First-principles data

We ran optB88-vdW//r²SCAN+rVV10 on HfCl4 adsorbed on α-cristobalite SiO2(101) with 4.9 single silanols per nm² (1.63 nm² cell) (remark: not checked against measurements) and found that its molecular adsorption energy (negative if bound) is -1.13 eV.